{"formula": "Sn2Ti", "sg": "Fddd", "xc": "PET-OMAD-S (machine-learned potential)", "formation energy per atom [eV atom⁻¹]": -0.31}
{"formula": "AsIRa2", "sg": "R-3m", "xc": "PBEsol", "formation energy per atom [eV atom⁻¹]": -1.42}
{"formula": "Al4IrRh2", "sg": "Cmmm", "xc": "PBEsol", "formation energy per atom [eV atom⁻¹]": -0.88}
{"formula": "Pt4Cu", "sg": "I4/m", "xc": "r²SCAN+rVV10", "formation energy per atom [eV atom⁻¹]": -0.08}
{"formula": "CaCs2Se2", "sg": "Ibam", "xc": "PBEsol+D3(BJ)", "remark": "doubtful: it includes the strain energy of another functional's geometry", "formation energy per atom [eV atom⁻¹]": -1.43}
{"formula": "AgCaPdSi2", "sg": "I-4m2", "xc": "PET-OMAD-S (machine-learned potential)", "formation energy per atom [eV atom⁻¹]": -0.58}
{"formula": "Ni8In3AuZn4", "sg": "Immm", "xc": "PBEsol", "formation energy per atom [eV atom⁻¹]": -0.17}
{"formula": "CaCl6Mn", "sg": "C2", "case": "two-dimensional (2D) nanosheet, 1-layer", "xc": "r2SCAN", "remark": "doubtful: it includes the strain energy of another functional's geometry", "formation energy per atom [eV atom⁻¹]": -1.71}
{"formula": "Co2IrNi", "sg": "P-6m2", "xc": "HSE06", "remark": "doubtful: it includes the strain energy of another functional's geometry", "formation energy per atom [eV atom⁻¹]": -0.05}
{"formula": "CoCu8", "sg": "I4/mmm", "xc": "r2SCAN", "remark": "doubtful: it includes the strain energy of another functional's geometry", "formation energy per atom [eV atom⁻¹]": 0.06}
{"formula": "CdHg3Se2S2", "sg": "Cmm2", "xc": "r²SCAN+D4", "remark": "doubtful: it includes the strain energy of another functional's geometry", "formation energy per atom [eV atom⁻¹]": -0.36}
{"formula": "Al2Nb3", "sg": "P4/mbm", "xc": "r²SCAN+SOC", "remark": "doubtful: it includes the strain energy of another functional's geometry", "formation energy per atom [eV atom⁻¹]": -0.34}
{"formula": "AgCu3Nb4O12", "sg": "P1", "xc": "PBEsol", "formation energy per atom [eV atom⁻¹]": -1.93}
{"formula": "AuCaIn4IrSr", "sg": "P1", "xc": "r²SCAN+SOC", "remark": "doubtful: it includes the strain energy of another functional's geometry", "formation energy per atom [eV atom⁻¹]": -0.59}
{"formula": "GaIr2U2", "sg": "P4/mbm", "xc": "PBEsol", "formation energy per atom [eV atom⁻¹]": -0.38}
{"formula": "InAlBAs3", "sg": "Pm", "xc": "PET-OMat-S (machine-learned potential)", "formation energy per atom [eV atom⁻¹]": -0.03}